Computed values

W4Mo in I4/m by HISS -> DOS near E_F (about ±0.2 eV) 0.291 states/eV per atom
FeRhSe2 in P-4m2, sheet, 2 layers by DFT-LDA -> DOS near E_F (about ±0.2 eV) 0.441 states/eV per atom
V4Al3(100) in #139, 7.8 Å thick by DFT-LDA -> DOS near E_F (about ±0.2 eV) 0.933 states/eV per atom
MgHf2S4 in #12 by WC -> DOS near E_F (about ±0.2 eV) 0.394 states/eV per atom
SrAu2Ga2Sn(11-20) in #164, 6.8 Å thick by DFT (PBEsol) -> DOS near E_F (about ±0.2 eV) 0.539 states/eV per atom
LaCu2GaSn(100) in #129, 6.6 Å thick by DFT (r2SCAN) -> DOS near E_F (about ±0.2 eV) 0.794 states/eV per atom
La4Ag3Sn(100) in #139, 10.8 Å thick by r2SCAN+SOC -> DOS near E_F (about ±0.2 eV) 1.015 states/eV per atom
NbFeNiGa(100) in #119, 5.8 Å thick by DFT (r2SCAN) -> DOS near E_F (about ±0.2 eV) 0.928 states/eV per atom
Fe2Co3, (0001)-oriented film, roughly 8 Å in thickness, a {111} face of the cubic parent, outermost cobalt substituted with nickel by N12 -> DOS near E_F (about ±0.2 eV) 0.906 states/eV per atom, spin polarization P close to the Fermi level -76.08 %, maximum local spin moment 2.686 μB
HfCrP in P-62m, (10-10) surface, 5.7 Å film by DFT (PBEsol) -> DOS near E_F (about ±0.2 eV) 0.830 states/eV per atom, spin polarization P close to the Fermi level -10.23 %, maximum local spin moment 1.730 μB
Y2PtTe, (11-20) film, about 12 Å thick (on the ordered crystal's own axes), with Ni for the outermost Pt by DFT (r2SCAN) (remark: doubtful: the average over energy may be far from the value at the Fermi level itself, and can even change the other way) -> DOS near E_F (about ±0.2 eV) 0.362 states/eV per atom
Ru3Ir2Ni(11-20) in #156, 8.1 Å thick by hybrid DFT (HSE06) -> DOS near E_F (about ±0.2 eV) 0.842 states/eV per atom
Mg3Ir2RhGa3 in P-62m, (10-10) surface, 6.3 Å film by DFT (PBEsol) -> DOS near E_F (about ±0.2 eV) 0.421 states/eV per atom
LaZnGa3, (100)-oriented film, around 9 Å in thickness by DFT (PBEsol) (remark: doubtful) -> DOS near E_F (about ±0.2 eV) 0.434 states/eV per atom
Co4Ni5 in I4/mmm, (001) surface, 3.5 Å film by r2SCAN+rVV10 -> DOS near E_F (about ±0.2 eV) 0.961 states/eV per atom, spin polarization P close to the Fermi level -74.28 %, maximum local spin moment 2.108 μB
Hf4C3N, (110)-oriented film, roughly 11 Å in thickness, a {100} face of the cubic parent, outermost carbon substituted with silicon by hybrid DFT (HSE06) -> DOS near E_F (about ±0.2 eV) 0.199 states/eV per atom
Y3Cu2(110) in #65, 8.5 Å thick by DFT (PBEsol) -> DOS near E_F (about ±0.2 eV) 1.069 states/eV per atom
SrNi2Sb2(100) in #129, 8.9 Å thick by DFT-LDA -> DOS near E_F (about ±0.2 eV) 0.620 states/eV per atom
HfAu5 in #12 by TM -> DOS near E_F (about ±0.2 eV) 0.440 states/eV per atom
LaRhNiAl2(100) in #129, 6.4 Å thick by DFT (r2SCAN) (remark: doubtful) -> DOS near E_F (about ±0.2 eV) 0.710 states/eV per atom
BaCu2Si(10-10) in #194, 10.7 Å thick by DFT-LDA -> DOS near E_F (about ±0.2 eV) 0.377 states/eV per atom
La5AuSn2(010) in #55, 12.8 Å thick by r2SCAN+SOC -> DOS near E_F (about ±0.2 eV) 0.711 states/eV per atom
SrN in C2/m, (001) surface, 6.6 Å film by BEEF-vdW -> DOS near E_F (about ±0.2 eV) 0.861 states/eV per atom
Ca3YHf2As6(010) in #12, 11.9 Å thick by HSEsol -> DOS near E_F (about ±0.2 eV) 0.276 states/eV per atom